Computed values

Fr$_{2}$AgF$_{6}$ (Fm-3m), neutral Ag vacancy ($\mathrm{V_{Ag}}$), pure-element reservoirs, 36-atom supercell; r²SCAN (remark: doubtful); E$_{form}$ 7.45 eV
ZnO (R3m), neutral O vacancy ($\mathrm{V_{O}}$) (site 1 of 3), 24-atom host supercell, O-rich regime; r2SCAN+D3(BJ); E$_{form}$ 4.26 eV
HfPdNiAl (P-6m2), neutral Ni-on-Hf antisite (14-fold site), 32-atom cell, from the pure elements; optB88-vdW (remark: doubtful: it includes the strain energy of another functional's geometry); E$_{form}$ 2.18 eV
Ga$_{2}$Al$_{5}$As$_{2}$Sb$_{5}$ (R3m), neutral As on the Ga site ($\mathrm{As_{Ga}}$) (next to 4 Sb), pure-element reservoirs, 42-atom supercell; HSE06 (remark: doubtful: it includes the strain energy of another functional's geometry); E$_{form}$ 1.82 eV
NaSrRu$_{2}$O$_{6}$ (Pmc2$_{1}$), neutral Sr on the Na site ($\mathrm{Sr_{Na}}$), pure-element reservoirs, 40-atom supercell; r²SCAN (remark: doubtful); E$_{form}$ -3.37 eV
Y$_{3}$Co$_{2}$Al$_{9}$ (Immm), neutral Al vacancy ($\mathrm{V_{Al}}$) (10-fold site), pure-element reservoirs, 28-atom supercell; r2SCAN+rVV10+SOC; E$_{form}$ 2.00 eV
La$_{4}$SnPTe$_{2}$ (P2/m), neutral Sn on the La site ($\mathrm{Sn_{La}}$) (next to 1 P, 2 Sn and 3 Te), pure-element reservoirs, 32-atom supercell; r²SCAN; E$_{form}$ 2.96 eV
RbAuS$_{2}$O$_{8}$ (P-1), neutral Cu interstitial defect ($\mathrm{Cu_{i}}$), pure-element reservoirs, 36-atom supercell; r²SCAN (remark: doubtful: the cell isn't fully relaxed); E$_{form}$ 0.37 eV
RbTl$_{3}$I$_{4}$ (Cmmm), neutral H interstitial defect ($\mathrm{H_{i}}$), pure-element reservoirs, 32-atom supercell; r²SCAN (remark: doubtful: it includes the strain energy of another functional's geometry); E$_{form}$ 2.16 eV
CaAgBi (Cmc2$_{1}$), neutral Ca vacancy ($\mathrm{V_{Ca}}$), pure-element reservoirs, 24-atom supercell; BLYP (remark: doubtful: it includes the strain energy of another functional's geometry); E$_{form}$ 1.75 eV
SrLa$_{5}$In$_{6}$ (Immm), neutral La on the In site ($\mathrm{La_{In}}$) (next to 6 In, 6 La and 2 Sr), pure-element reservoirs, 24-atom supercell; r²SCAN; E$_{form}$ 1.41 eV
Ga$_{3}$Al$_{4}$P$_{4}$As$_{3}$ (R3m), neutral As on the Ga site ($\mathrm{As_{Ga}}$) (site 1 of 3), pure-element reservoirs, 42-atom supercell; HSE06 (remark: doubtful: it includes the strain energy of another functional's geometry); E$_{form}$ 2.75 eV
Cu2ZnI4 (I-42m), neutral Cu interstitial, 35-atom cell, from the pure elements; GGA-PBEsol; E$_{form}$ 2.03 eV
GeSi$_{5}$ (P-6m2), neutral Si vacancy ($\mathrm{V_{Si}}$) (site 2 of 5), 48-atom host supercell, Ge-rich regime; r²SCAN; E$_{form}$ 2.80 eV
RhCo$_{2}$Pt (P4/mmm), neutral Rh vacancy ($\mathrm{V_{Rh}}$), pure-element reservoirs, 32-atom supercell; GGA-PBEsol; E$_{form}$ 1.86 eV
Hf$_{4}$SnSe$_{9}$Te (Cm), neutral Hf vacancy ($\mathrm{V_{Hf}}$) (site 3 of 4), pure-element reservoirs, 30-atom supercell; rVV10 (remark: doubtful: the cell, or its vacuum, may be too small for this result); E$_{form}$ 5.45 eV
ordered Sn$_{0.375}$Ge$_{0.25}$Si$_{0.375}$ (Pmm2), neutral Si on the Sn site ($\mathrm{Si_{Sn}}$) (site 2 of 3), pure-element reservoirs, 32-atom supercell; rSCAN; E$_{form}$ -0.03 eV
InSb2Te4, neutral Te-on-In antisite in a sheet, 28-atom cell, from the pure elements; MS0 (remark: doubtful: it includes the strain energy of another functional's geometry); E$_{form}$ 1.02 eV
Ti$_{8}$PdSi$_{2}$Sb$_{4}$ (C2), neutral Pd on the Si site ($\mathrm{Pd_{Si}}$), pure-element reservoirs, 30-atom supercell; HSE06 (remark: doubtful: it includes the strain energy of another functional's geometry); E$_{form}$ 1.26 eV
ordered PtNi$_{3}$Ge$_{1.5}$Si$_{2.5}$ (Pm), neutral Ni vacancy ($\mathrm{V_{Ni}}$) (site 4 of 6), pure-element reservoirs, 32-atom supercell; r²SCAN; E$_{form}$ 1.86 eV
layered LiMoO2 (R-3m), neutral Li-on-Mo antisite, 28-atom cell, from the pure elements; r²SCAN; E$_{form}$ -3.23 eV
ordered ZnS$_{0.25}$Se$_{0.25}$Te$_{0.5}$ (Pmm2), neutral S vacancy ($\mathrm{V_{S}}$), pure-element reservoirs, 32-atom supercell; r2SCAN+D4; E$_{form}$ 4.11 eV
Nb$_{2}$MoRu (Fm-3m), neutral Ru vacancy ($\mathrm{V_{Ru}}$), pure-element reservoirs, 32-atom supercell; LDA (remark: doubtful: it includes the strain energy of another functional's geometry); E$_{form}$ 3.01 eV
TiSnPtS$_{6}$ (Cm), neutral Pt interstitial ($\mathrm{Pt_{i}}$), pure-element reservoirs, 27-atom supercell; LDA (remark: doubtful: it includes the strain energy of another functional's geometry); E$_{form}$ 0.45 eV